{"compound": "aqueous reaction CH3COOH + Ga(OH)2(NHGa(OH)2(H2O))(H2O) → Ga(OH)2(OC(O)(CH3))(H2O) + Ga(OH)2(NH2)(H2O)", "system": "1 M undissociated species in pure water, implicit solvent only", "method": "PBE0-D3(BJ)/SMD//B3LYP-D4", "remark": "checked against only a few measurements", "free energy of reaction ΔGr (T = 25 °C) [kJ/mol]": -24.8}
{"compound": "Si(110), with one H on each top Si atom", "system": "band of the symmetric Hf-Cl stretch of Cl bonded to Hf (one mode per cell) at the reacting site after the step Si-H* + HfCl4 → Si-HfCl3* + HCl, 1.3 nm² cell", "method": "rev-vdW-DF2", "remark": "not checked against measurements; the product may have lower forms", "surface-normal component of the infrared intensity per cell [km/mol]": 12}
{"compound": "Sc3NiC4", "space_group": "Immm", "system": "r2SCAN-optimized geometry with lattice parameters a < b < c", "method": "LAK", "resistivity–mean free path product for transport along a, constant-λ approximation [×10⁻¹⁶ Ω m²]": 19.3, "ρ₀λ product along b (constant mean free path approximation) [×10⁻¹⁶ Ω m²]": 30.0, "resistivity–mean free path product for transport along c, constant-λ approximation [×10⁻¹⁶ Ω m²]": 88.5, "resistivity times electron mean free path (same λ for all states, from the directional mean of the conductivity) [×10⁻¹⁶ Ω m²]": 31.1}
{"compound": "gaseous GeMe3(SiH3)", "system": "name: trimethyl(silyl)germane", "method": "ωB97M-V without VV10//ωB97X-D3(BJ)", "remark": "not checked against measurements", "mean static electronic polarisability [Å3]": 15.2}
{"compound": "SiMe3Cl adsorbed on fluorinated monoclinic ZrO2(-111), with 18.0 F per nm²", "system": "not dissociated, surface concentration 0.75E14 cm-2", "method": "r²SCAN+rVV10", "remark": "the surface is metastable, as it has a lower form; a bond of the surface opens", "slab deformation energy [eV]": 0.29, "adsorbate strain energy (distortion/interaction analysis) [eV]": 0.06, "interaction energy between the distorted adsorbate and distorted surface [eV]": -0.99, "nonlocal dispersion component of E_ads [eV]": -0.38}
{"compound": "elementary step TiF4* + AlH2* → AlH2F* + TiF3* on the Al-terminated (110) surface of γ-TiAl", "method": "r²SCAN+rVV10//rev-vdW-DF2", "remark": "this method puts whole depositions too far uphill; a bond is so stretched that an adsorbate may be little more than its pieces; the energy of spin polarization is rev-vdW-DF2's; the slab's lower magnetic state isn't used", "ΔrE for separately adsorbed species [eV]": 0.47}
{"compound": "oxygen vacancy in Pt(111)/a-Al2O3/Pt(111) stack", "system": "interface 2, a-Al2O3 side, 9.0 Å from the electrode's surface plane, site bonded to 3 Al, 9.9×10¹³ /cm²", "method": "HSE06 hybrid DFT", "remark": "one site in one model; includes a wider rearrangement of the stack; run without spin; not checked against measurements", "defect formation energy, EF set by the metal electrode, μ from the total energy of the O2 molecule [eV]": 2.37, "reaction energy for O scavenging from this site by the electrode, interstitial incorporation in its interior (negative = exothermic) [eV]": 3.22, "segregation energy of this site's O to the nearer interface (negative = segregation favored) [eV]": 1.21}
{"compound": "amorphous phase of In-Ga-Zn-O with 3:1:2 cation stoichiometry", "system": "O atom (bonded to 2 In and 1 Ga; 3.30 Å from the defect) at interstitial H (charge -1; as H on metal; nearest metals In at 1.7 Å, Ga at 1.9 Å, Zn at 2.9 Å, Ga at 3.0 Å and Ga at 3.2 Å)", "method": "LAK on r²SCAN geometries", "remark": "such values missed their lab check; a learned potential made the glass; usually not the lowest form at this charge", "¹⁷O quadrupolar coupling constant C_Q [MHz]": 5.15}
{"compound": "polar orthorhombic ZrO2 (space group 29) with cation-site Ca at 3.12% and compensating O vacancies on 1.56% of the O sublattice", "system": "biaxially strained (-3%) (111) film, one Zr31CaO63 special quasi-random supercell, monodomain state, direction 1 the long axis and direction 3 the polar axis, with P measured from fluorite", "method": "r²SCAN+rVV10", "clamped-ion piezoelectric constant e33 [C/m²]": 0.61, "internal-strain contribution to the piezoelectric constant e33 [C/m²]": -3.47, "elastic stiffness coefficient C33, clamped-ion contribution [GPa]": 447}
{"compound": "Zn atom dissolved interstitially in amorphous Si4O5N2", "system": "EF − E_VBM = Eg/2", "method": "r2SCAN meta-GGA", "remark": "not checked against measurements; a learned potential made the glass; no lower charge was tried", "q of the most stable charge state [e]": 0.00}
{"compound": "MgO", "space_group": "Fm-3m", "system": "vacancy of Mg next to a vacancy of O, in its lowest form at each charge", "method": "DD-r²SCAN", "remark": "not checked against measurements", "relaxation volume (charge state -1, electron reservoir at the VBM) [Å3]": 3.3, "V_rel (q = -1, EF = CBM) [Å3]": -7.1}
{"compound": "gallium zinc oxide (amorphous, 2 Ga per 1 Zn)", "system": "O atom (neighbours Ga at 1.86 Å (which has 3 O), Ga at 1.87 Å (4 O), Ga at 2.06 Å (5 O); 2.69 Å from the defect) at an O vacancy holding one H (charge 0; as H on metal; the missing O was bonded to 2 Ga and 1 Zn; nearest metals Ga at 1.6 Å, Ga at 1.8 Å, Zn at 2.1 Å, Ga at 3.2 Å and Ga at 3.3 Å)", "method": "LAK on r²SCAN geometries", "remark": "not checked against measurements; a learned potential made the glass; this form is never the stable one in HSE06", "¹⁷O Fermi contact term [MHz]": -53.3, "¹⁷O hyperfine coupling Axx (smallest-magnitude principal value) [MHz]": -39.7, "¹⁷O hyperfine principal value (intermediate in magnitude) [MHz]": -40.1, "principal value of A(¹⁷O) with the largest magnitude [MHz]": -80.1}